DD-r2SCAN run on wurtzite GaN, nearest-neighbor F_N–In_Ga pair, most stable geometry for each charge state (remark: not checked against measurements) finished: ε(2+/0) − E_v = 2.59 eV, linear pressure coefficient of ε(+2/0) − E_VBM = -6 meV/GPa, d[E_C − ε(+2/0)]/dP = 43 meV/GPa
PBEsol at r2SCAN's lattice run on zinc blende GaP [F-43m], Be_Ga, charge -1, Td symmetry, local vibrational mode: the 2nd highest of 3, mostly of atoms other than the defect's Be, in a phonon gap (remark: its lab check passed, but had no case like this) finished: harmonic vibrational frequency (64-site supercell, single k-point) = 310 cm^-1
HSE06 run on rutile TiO2, Hg_Ti, charge -1, spin 1/2, about Ci symmetry, nucleus: O with 2 Ti at 1.89 to 1.90 Å and 1 Hg at 2.11 Å, 2.11 Å from the atom with the most spin, mean of 2 alike (remark: this charge is never the stable one) finished: oxygen-17 hyperfine interaction tensor eigenvalue closest to zero = -29.1 MHz, intermediate-magnitude principal value of the ¹⁷O hyperfine tensor = -29.8 MHz, ¹⁷O principal hyperfine coupling constant (largest in magnitude) = -70.9 MHz, core spin-polarisation contribution to A_iso(¹⁷O) = 11.7 MHz
r2SCAN+rVV10 run on otherwise adsorbate-free GaSb(110) surface, reaction CH3* + H* → CH4(g) (recombinative desorption) at two top atoms that face each other across a trough (Ga-CH3 and Sb-H), 1.58 nm² surface cell finished: ZPE contribution to the activation energy = -0.05 eV, change in the reaction energy on including ZPE, with the products fully separated = 0.06 eV
LAK on r2SCAN geometries run on amorphous In-Ga-Zn oxide (In:Ga:Zn = 1:4:1), Zn atom (bonded to 5 O; 3.73 Å from the defect) at an O vacancy (charge +2; the missing O was bonded to 1 In, 1 Ga and 1 Zn; nearest metals Ga at 2.4 Å, Zn at 2.6 Å, In at 2.6 Å, Ga at 2.8 Å and Ga at 2.9 Å) (remark: such values missed their lab check; a learned potential made the glass) finished: ⁶⁷Zn quadrupole coupling constant (C_Q) = -22.7 MHz
CCSD(T)//ωB97X-D3(BJ) run on gas-phase dissociative ionization e⁻ + SbMe2Ph → SbMePh + CH3⁺ + 2 e⁻ (remark: not checked against measurements) finished: thermochemical onset at 0 K = 12.26 eV
HSE06 ΔSCF run on SiO2 layer on the 4H-SiC(11-20) surface, C atom (bonded to 4 Si at 1.85 to 1.94 Å; 3.1 Å from the defect's centre; 3.8 Å into the 4H-SiC from the interface) at a C vacancy (charge +2; 6.9 Å into the 4H-SiC from the interface) in a stack (remark: atoms' shifts narrowly missed their lab check; one small model of the interface) finished: shift in the carbon 1s core-electron binding energy from its mean inside the pristine 4H-SiC = 1.05 eV
DD-PBE0 on HSE06 geometries run on MgO [Fm-3m], Hg on Mg's site, charge +1, spin 1/2, about D4h symmetry finished: total spin population on the Hg atoms = 0.24 electrons, total spin population on the Mg atoms = -0.01 electrons, total spin population on the O atoms = 0.77 electrons
HSE06 (relaxed in HSE06) run on interstitial H in amorphous In-Si oxide (In:Si = 14:1), mean over sites (remark: a learned potential made the glass; not checked against measurements; the RPA puts such levels lower in energy; some of its traps are shallow in r2SCAN, and may ionise in a larger cell) finished: E_c − ε(+/-) = -1.18 eV, energy of the conduction band minimum relative to the (+1/-1) transition level, after any downhill hop at each charge = -1.18 eV
HSE06 run on gallium aluminum antimonide (GaAlSb2) [P-4m2], Na_Al, ordered phase of the alloy (remark: a further charge may be stable) finished: highest stable defect charge state = 0.00 e, lowest stable charge state q = -2 e
RPBE//rev-vdW-DF2 run on SiH2Cl on NiSi(111) with mixed Ni/Si termination and an iPr-dad precoverage of 0.6 per nm², 1.54 nm² cell, iPr-dad: 1,4-diisopropyl-1,4-diazabutadiene (remark: the same calculation in rev-vdW-DF2 missed its lab check on clean surfaces; the clean surface's cell may differ in width) finished: change in adsorption energy relative to the clean surface (positive = weaker binding) = -0.03 eV
PBE0-D3(BJ) on r2SCAN+rVV10 geometries run on Al2SiO5 with an amorphous structure, reaction Si-O + HCl → Si-Cl + H-O of one molecule with one Si-O bond, at one 1.57 Å bond of the attacked SiO4 unit, selected for low transition-state energy, the leaving O bridging 1 Si and 1 Al at an angle of 134° (remark: barely checked against measurements; a learned potential made the glass; probably about 0.2 eV too low, to judge by coupled cluster on molecules; the search is unsure in glasses with a metal; the attacked bond doesn't fully break; includes a lasting rearrangement of the glass) finished: reaction barrier measured from the free molecule and the empty glass = 0.88 eV
binary-encounter-Bethe (BEB) theory on Hartree-Fock orbitals with an ωB97M-V threshold run on gaseous SiCl2(C2H4), name: dichloro(ethylene)silicon (remark: this method missed its lab check) finished: total electron ionization (EI) cross-section maximum = 13.9 Å²
B3LYP-D4/C-PCM with no outer waters run on neutral complex [Ce(H2PO4)3(H2O)6] in water, tricapped trigonal prismatic, doublet, ligand bound by 3 phosphoryl O, protonated at phosphoryl O ×6; ligand, in any protonation state: phosphate finished: O–H bond length of the H with the most positive partial charge = 0.973 Å, ZPVE = 685.3 kJ/mol, number of atoms directly bonded to the cerium atom = 9
HSE06 ΔSCF on r2SCAN+rVV10 geometries run on (101)-oriented α-cristobalite SiO2 with a single-silanol surface concentration of 4.9 × 10¹⁴ cm⁻², Br atom (bonded to Ta; Br-Ta 2.40 Å) of intact adsorbed TaBr5, surface coverage 0.61 nm⁻² (remark: not checked against measurements) finished: core-level Br 3d5/2 binding-energy shift relative to Br bonded to Ta in gaseous TaBr5, a mean over 5 such atoms = -0.68 eV
ωB97M-V/SMD//B3LYP-D4 run on the aqueous oxidation of the Si-C bond of Si(OH)F2-CH3 (a cluster model of a low-k organosilicate) by HO2⁻, 3 further explicit waters, etchant at 1 mol/L, multistep oxidation (remark: this method missed its lab check; probably too high, as this functional overestimates saddles with a long O-O bond) finished: Gibbs energy of the second transition state relative to the separated reactants (C-O forms, Si-C breaks and O-O breaks, 25 °C) = 97.7 kJ/mol
r2SCAN+rVV10//rev-vdW-DF2 run on the reaction Hf(NH)Br3* → HfBr3* + NH* on Hf/N-terminated HfN(100) (remark: this method puts whole depositions too far uphill) finished: reaction energy relative to isolated adsorbed species, without coadsorbate interactions = 2.19 eV
ωB97M-V/SMD//B3LYP-D4 run on wet-etch scission of the Si-Si bond of the Si-rich SiN_x model cluster Si(NH2)3-SiH3 by OH⁻, 3 additional explicit H₂O, etchant at 1 mol L⁻¹, associative reaction path (remark: this method missed its lab check) finished: electronic energy of the reactant complex relative to the isolated reactants = -37.5 kJ/mol, electronic energy change from the separated reactants to the first transition state (forming the Si-O bond) = -21.3 kJ/mol, electronic energy of formation of the first intermediate (adduct) from the isolated reactants = -62.1 kJ/mol, E_elec of the Si–Si cleavage transition state TS2 relative to the sum of the isolated reactant energies = -55.2 kJ/mol, electronic energy ΔE of intermediate 2 (after bond scission, with a new group bound to the centre) referenced to the free reactants = -91.2 kJ/mol, ΔE(TS3, H transfer) relative to isolated reactants = -68.6 kJ/mol
PBEsol on HSE06 geometries run on baddeleyite (ZrO2), Tc_Zr, charge 0, spin 3/2, about C1 symmetry, nucleus: Tc with 6 O at 1.94 to 2.16 Å, part of the defect and with the most spin (remark: transition-metal guests' couplings missed their lab check; the orbital term is left out, and may be large) finished: isotropic ⁹⁹Tc hyperfine coupling a = -223 MHz, ⁹⁹Tc dipolar hyperfine constant b (A∥ = a + 2b) = 8.90 MHz
r2SCAN+rVV10//rev-vdW-DF2 run on reaction cyclo[CH2CH2CH2CHCH]* → cyclo[CH2CH2CHCHCH]* + H* on Mo/N-terminated β-Mo2N(001) (remark: the same calculation in rev-vdW-DF2 missed its lab check) finished: activation barrier relative to the adsorbed reactant = 0.35 eV, E_TS − E(gas-phase reactant) = -1.55 eV
transition-state theory with Eckart tunneling on PW6B95-D3(BJ)//ωB97X-D3(BJ) run on reaction of Al(CH3)(NH2)Cl with NH3 to form Al(NH2)2Cl and CH4 in the gas phase (remark: the same calculation in ωB97M-V missed its lab check on rates) finished: log10 rate constant (cm3 molecule-1 s-1, 100 °C, high-P limit) = -18.1, log10 rate constant (cm3 molecule-1 s-1, 200 °C, high-P limit) = -17.1, log10 rate constant (cm3 molecule-1 s-1, 300 °C, high-P limit) = -16.4, log10 rate constant (cm3 molecule-1 s-1, 400 °C, high-P limit) = -15.9
r2SCAN+rVV10//rev-vdW-DF2 run on elementary step Si2Cl6* → SiCl2SiCl3* + Cl* on NbSi2(10-12) (Si termination) with CH3 pre-adsorbed at 6.5 per nm², surface cell area 1.53 nm² (remark: the same calculation in rev-vdW-DF2 missed its lab check on clean surfaces' barriers; the surface itself rearranges; the layer rearranges into a higher form than its reference, and a lower one may exist; may include a further rebuilding of the surface; no saddle, and the path may rise further) finished: E_a along the proposed path (from the adsorbed reactant) = 1.94 eV
harmonic transition-state theory on RPBE//rev-vdW-DF2 run on splitting of surface-bound N2H4 into 2 surface-bound NH2 fragments on the (110) face of molybdenum already carrying 1.8 CH2CHCHCH2 per square nanometer, surface cell area 1.12 nm² (remark: the layer has a lower arrangement that the search missed) finished: log10 k_fwd (s⁻¹) at 200 °C = 11.4, log10 k_fwd (s⁻¹) at 300 °C = 11.7, log10 k_fwd (s⁻¹) at 400 °C = 11.9, log₁₀(k_−1/s⁻¹), reverse step, per site with θ = 1 for each reacting adsorbate, T = 300 °C = -14.2
r²SCAN run on rhodium silicide (RhSi) [Pnma], He interstitial migration, via kick-out of Si by He, at the rate-limiting saddle point for 3D diffusion, He coordinated by 4 Rh and 3 Si, host Si off-lattice finished: energy ħω of the lower of the two He modes transverse to the diffusion path (frozen lattice) = 59 meV, higher He vibrational frequency ħω normal to the jump path in a rigid host lattice = 89 meV